DFT results

clean Si(001)-2×1, strained by +3.0% in its plane, reaction Sb (adatom) + Si (top layer) → Sb (top layer) + Si (adatom) (incorporation of an adatom), cell area 2.51 nm²
functional: rev-vdW-DF2//r2SCAN+rVV10
remark: not checked against measurements; a bare dimer is flat rather than buckled in some state; on this stretched face a flat dimer may be lower
incorporation energy (negative if favourable): -0.20 eV

clean Si(001)-2×1, with its top layer of Ge, reaction Bi (adatom) + Ge (top layer) → Bi (top layer) + Ge (adatom) (incorporation of an adatom), cell area 2.36 nm²
functional: HSE06-D3(BJ)//r2SCAN+rVV10
remark: not checked against measurements
incorporation energy (negative if favourable): -0.22 eV

clean Si(001)-2×1, strained by +3.0% in its plane, reaction P (adatom) + Si (top layer) → P (top layer) + Si (adatom) (incorporation of an adatom), 2.51 nm² cell
functional: rev-vdW-DF2//r2SCAN+rVV10
remark: not checked against measurements; a bare dimer is flat rather than buckled in some state; its electronic state is in doubt; on this stretched face a flat dimer may be lower
E_incorp (negative if energetically favourable): -0.20 eV

clean AlAs (110), reaction Sb (adatom) + As (top layer) → Sb (top layer) + As (adatom) (incorporation of an adatom), 1.36 nm² supercell
functional: RPBE//r2SCAN+rVV10
remark: not checked against measurements
E_incorp (negative if energetically favourable): 0.50 eV

clean strained Si(001)-(2×1), ε∥ = +3.0%, reaction Ga (adatom) + Si (top layer) → Ga (top layer) + Si (adatom) (incorporation of an adatom), 2.51 nm² supercell
functional: r2SCAN+rVV10
remark: not checked against measurements; a bare dimer is flat rather than buckled in some state; includes a rearrangement of the surface; on this stretched face a flat dimer may be lower
E_incorp (negative if energetically favourable): -0.08 eV

clean Si(001)-2×1, strained by −3.0% in its plane, reaction Ge (adatom) + Si (top layer) → Ge (top layer) + Si (adatom) (incorporation of an adatom), 2.22 nm² cell
functional: r2SCAN+rVV10
remark: not checked against measurements
E_incorp (negative if energetically favourable): 0.05 eV

clean Si(001)-2×1, reaction Pb (adatom) + Si (top layer) → Pb (top layer) + Si (adatom) (incorporation of an adatom), 2.36 nm² cell
functional: rev-vdW-DF2//r2SCAN+rVV10
remark: not checked against measurements
E_incorp (negative if energetically favourable): 0.31 eV

clean GaAs (110), reaction Si (adatom) + Ga (top layer) → Si (top layer) + Ga (adatom) (incorporation of an adatom), 1.35 nm² supercell
functional: HSE06-D3(BJ)//r2SCAN+rVV10
remark: not checked against measurements
E_incorp (negative if energetically favourable): -0.82 eV

clean InN (10-10), reaction Sc (adatom) + In (top layer) → Sc (top layer) + In (adatom) (incorporation of an adatom), 1.61 nm² supercell
functional: r2SCAN+rVV10
remark: not checked against measurements
E_incorp (negative if energetically favourable): -1.70 eV

clean (001) surface of germanium with 2×1 periodicity, reaction S (adatom) + Ge (top layer) → S (top layer) + Ge (adatom) (incorporation of an adatom), 2.56 nm² supercell
functional: r2SCAN+rVV10
remark: not checked against measurements
E_incorp (negative if energetically favourable): 0.07 eV

clean AlAs(110), reaction Si (adatom) + Al (top layer) → Si (top layer) + Al (adatom) (incorporation of an adatom), 1.36 nm² cell
functional: ωB97M-V//r2SCAN+rVV10
remark: not checked against measurements
E_incorp (negative if energetically favourable): 0.13 eV

clean AlN (11-20), reaction Mg (adatom) + Al (top layer) → Mg (top layer) + Al (adatom) (incorporation of an adatom), 1.07 nm² supercell
functional: RPBE//r2SCAN+rVV10
remark: not checked against measurements
E_incorp (negative if energetically favourable): 0.52 eV

clean AlN(10-10), reaction In (adatom) + Al (top layer) → In (top layer) + Al (adatom) (incorporation of an adatom), 1.23 nm² cell
functional: HSE06-D3(BJ)//r2SCAN+rVV10
remark: not checked against measurements; includes a rearrangement of the surface
E_incorp (negative if energetically favourable): 2.27 eV

clean Si(001)-2×1, reaction S (adatom) + Si (top layer) → S (top layer) + Si (adatom) (incorporation of an adatom), 2.36 nm² cell
functional: HSE06-D3(BJ)//r2SCAN+rVV10
remark: not checked against measurements
E_incorp (negative if energetically favourable): 0.63 eV

otherwise bare Si(001)-2×1 surface with a full top layer of Sb atoms, reaction Te (adatom) + Sb (top layer) → Te (top layer) + Sb (adatom) (incorporation of an adatom), 2.36 nm² supercell
functional: rev-vdW-DF2//r2SCAN+rVV10
remark: not checked against measurements
E_incorp (negative if energetically favourable): 0.65 eV

clean GaN (11-20), reaction In (adatom) + Ga (top layer) → In (top layer) + Ga (adatom) (incorporation of an adatom), 1.14 nm² supercell
functional: HSE06-D3(BJ)//r2SCAN+rVV10
remark: not checked against measurements; includes a rearrangement of the surface
E_incorp (negative if energetically favourable): 1.12 eV